Relaxed structures from a DFT study of a free-standing (100) film of 3 cation layers cut from polar orthorhombic (Pca21) Hf0.5Zr0.5O2; polar axis c, Hf and Zr in alternate planes, bare

They can include metastable forms, forms that only their symmetry keeps from distorting, and reference structures, such as a clean host or a free molecule. Many lattices were held, and may come from another functional. Learned potentials proposed many of the starting structures, and made any amorphous part.

A film (3 Hf, 12 O and 3 Zr atoms), relaxed in r2SCAN+rVV10:
18
Lattice="5.0387 0 0 0 5.0614 0 0 0 21.2" pbc="T T F"
O 2.756 4.713 6.997
O 0.254 0.573 7.172
Zr 1.155 4.13 7.962
Hf 3.66 1.001 8.193
O 4.601 2.86 8.558
O 2.25 2.323 9.257
O 2.327 4.911 9.463
O 4.836 0.187 9.752
Zr 3.657 3.536 10.311
Hf 1.383 0.995 10.914
O 0.137 2.627 11.497
O 2.636 2.425 11.747
O 2.827 4.924 11.97
O 0.431 0.284 12.637
Hf 3.889 1.541 13.094
Zr 1.385 3.485 13.16
O 4.794 3.003 14.057
O 2.336 2.059 14.203

A film (3 Hf, 12 O and 3 Zr atoms), relaxed in r2SCAN+rVV10:
18
Lattice="5.0387 0 0 0 5.0614 0 0 0 21.5" pbc="T T F"
O 2.723 4.887 7.018
O 0.241 0.694 7.265
Zr 1.121 4.237 7.967
Hf 3.643 1.057 8.321
O 4.555 2.954 8.57
O 2.294 4.892 9.48
O 2.393 2.271 9.668
O 4.824 0.225 9.841
Zr 3.737 3.567 10.516
Hf 1.379 1.015 10.983
O 0.232 2.678 11.45
O 2.739 4.79 11.904
O 2.563 2.199 12.457
O 0.254 0.084 12.603
Zr 1.294 3.57 13.361
Hf 3.721 0.925 13.49
O 4.968 2.391 14.216
O 2.532 4.754 14.482
